compound & system & functional & remark & result \\
\hline
calcium-doped ZrO$_2$, antipolar orthorhombic phase (Pbca), 3.12% of cation sites doped, 1.56% of oxygen sites vacant as compensation & ε$_{xx}$ = ε$_{yy}$ = 0% referred to the polar phase's (111) plane, this phase's own lowest-energy orientation, one SQS realization, Zr$_{31}$CaO$_{63}$ & HSE06 on r²SCAN+rVV10 geometries & not checked against measurements & energy of the highest filled state with respect to the polar Pca2_1 film's, with the anions as the alignment reference -0.10 eV; CBM relative to the polar Pca21 film's CBM, anion-aligned 0.07 eV \\
bilayer of MoSSe (Se-Mo-S from the bottom) on MoSSe (S-Mo-Se from the bottom) sliding from AbA BcB to AbA CaC stacking & stacking written from the bottom layer up, anion sites capitalized & LDA & not checked against measurements & FK-model line energy of a shear stacking boundary 1.005 eV/nm; Frenkel-Kontorova tensile soliton energy 1.607 eV/nm; tensile domain-wall width w from the Frenkel-Kontorova (FK) model 5.97 nm \\
Si(001)-(2×1):H with rebonded SB steps & reaction H* + H* → H2(g) (recombinative desorption) at the two atoms of the upper terrace's last dimer (Si-H and Si-H), 4.73 nm² simulation cell & r²SCAN+rVV10 & not checked against measurements; a bare dimer is flat rather than buckled in some state & overall reaction energy, products separated 2.09 eV; energy change of reaction up to the adsorbed products 2.07 eV; energy of desorption of the gaseous product 0.02 eV \\
Sc-substituted polar orthorhombic Hf$_{0.5}$Zr$_{0.5}$O$_2$ with Sc on 6.25% of cation sites, having compensating vacancies on 1.56% and uncompensated vacancies on 1.56% of its O sites & zero external stress, random alloy modelled by one Hf$_{15}$Zr$_{15}$Sc$_2$O$_{62}$ SQS & HSE06 & not checked against measurements & arithmetic mean of the Voigt and Reuss bulk moduli 207 GPa; shear modulus G (VRH) 104 GPa \\
interstitial H in amorphous In-Zn-O with an In/Zn atomic ratio of 1/3 & averaged across sites, E$_F$ at the CBM, relative to half the H$_2$ energy & HISS & a learned potential made the glass; not checked against measurements; some of its traps are shallow in r2SCAN, and may ionise in a larger cell & formation energy in charge state -1 0.82 eV; formation energy in charge state -1 (hydride configurations only for charge -1) 0.97 eV \\
rutile TiO2 with 2 Al for Ti and 1 O vacancy in 16 formula units & lowest arrangement found, stress-free & LDA & not checked against measurements & energy relative to 0.875 rutile TiO2 + 0.063 corundum Al2O3 97.1 meV per formula unit \\
Si dangling bond (backed by two Si and one O) near the interface of SiO2 on Si(001) (model 3) & 0.7 Å into the Si from interface 2, total charge 0, reaction: Si-H → H in one of that atom's back bonds & HISS + transition-state theory with a kT/h prefactor & one path at one site in one model; the same calculation in HSE06 missed its lab check & order of magnitude, log10(k/s⁻¹), of the forward rate with zero-point vibrational energy correction at 125 °C -14.1; order of magnitude, log10(k/s⁻¹), of the forward rate with zero-point vibrational energy correction at 400 °C -2.8 \\
gas-phase reaction SnMe2(OMe)2 → SnMe(OMe)2 + Me & - & ωB97M-V//PBE0-D3(BJ) in PySCF & - & reaction enthalpy for bond cleavage at 298 K 286.6 kJ/mol \\
gaseous SnMe2Br & name: bromodimethyltin & ωB97M-V without VV10//ωB97X-D3(BJ) & not checked against measurements & rotationally averaged electronic polarisability in the static limit 14.0 Å³ \\
a-InGaZnO$_4$ (cooling rate 3 K/ps) & Zn atom (bonded to 4 O; 3.36 Å from the defect) at interstitial H (charge -1; as H on metal; nearest metals Zn at 1.6 Å, Zn at 1.8 Å, Ga at 3.0 Å, Zn at 3.4 Å and Zn at 3.4 Å) & r2SCAN & such values missed their lab check; a learned potential made the glass; usually not the lowest form at this charge; includes a lasting rearrangement of the glass & QCC C_Q for Zn-67 24.9 MHz; EFG tensor asymmetry 0.48 \\
reaction Ru(CH2CHCHCH2)(PhEt)(g) + 14/5 N2H4(g) → Ru(s) + 4/5 PhEt(g) + 28/5 HCN(g) + 34/5 H2(g) & PhEt: ethylbenzene & optB88-vdW//rev-vdW-DF2 & this method missed its lab check, putting depositions too far uphill & electronic energy change of the reaction, ΔE 4.98 eV; reaction free energy at 200 °C with each gas at 1 bar -3.21 eV; reaction free energy at 300 °C with each gas at 1 bar -4.54 eV; reaction free energy at 400 °C with each gas at 1 bar -5.89 eV \\
amorphous multicomponent oxide with In, Ga and Zn cations in a mole ratio of 1:3:6 & O atom (neighbours Ga at 1.89 Å (which has 5 O), Ga at 1.90 Å (3 O), In at 2.16 Å (6 O), Zn at 2.32 Å (5 O); 3.0 Å from the defect) at an O vacancy holding one H (charge 0; as H on metal; the missing O was bonded to 1 Ga and 2 Zn; nearest metals Ga at 1.7 Å, Zn at 1.8 Å, Zn at 2.2 Å, Zn at 2.6 Å and Ga at 3.2 Å) & r2SCAN & a learned potential made the glass; this form is never the stable one in HSE06 & s-like net spin within the atom's PAW radius 0.004 electrons; α minus β p-electron population in the atom's PAW sphere 0.032 electrons \\
AlMe2Cl adsorbed on diamond(111), with one H on each top C atom & coverage 1.14 per nm², intact & r²SCAN+rVV10 & - & total Bader charge summed over the adsorbate atoms, net of nuclear charge -0.02 e; adsorption-induced vacuum level shift 0.20 eV \\
amorphous In-Ga-O with In:Ga = 1:5 & metal atom (of those within 4 Å) whose 1s level changes most at interstitial H (charge +1) & HSE06 ΔSCF on r²SCAN geometries & not checked against measurements; a learned potential made the glass; some sites include a lasting rearrangement of the glass & 1σ of the Ga 2p CLS (N = 7 sites with Ga as that atom) 0.31 eV \\
defect complex of an oxygen vacancy and an added hydrogen atom near the a-HfO$_2$/a-InGaZn$_4$O$_7$ heterointerface & 6.7 Å into the a-InGaZn$_4$O$_7$ from interface 1 & HSE06 & one site in one model; a lower structure may be missing; the passivant doesn't stay bonded at the defect; includes a wider rearrangement of the stack; its depth differs with its charge; not checked against measurements & energy released on binding a free H atom, with the Fermi level at the valence-band maximum of amorphous InGaZn$_4$O$_7$ 5.04 eV; binding energy of H relative to a free H atom (positive if bound), Fermi level at midgap of amorphous InGaZn$_4$O$_7$ 3.81 eV; H binding energy with E$_F$ at the conduction band edge of a-InGaZn$_4$O$_7$ (free-atom reference, positive = bound) 2.57 eV \\
the first transition state in the aqueous cleavage of the Al-Sb bond of Al(OH)2(H2O)-SbH2 (a cluster model of AlSb) by HBr & 3 further explicit waters, etchant at 1 mol/L, its parts already together, a path on which the metal first binds the new group; at this point: Al-Br forms & B3LYP-D4/C-PCM & - & d(Al–Sb) for the bond to the leaving group 2.653 Å; magnitude of the imaginary wavenumber 48 1/cm; forming Al–Br bond distance 3.009 Å; angle θ between the incipient bond and the bond to the leaving group (LG) 84 ° \\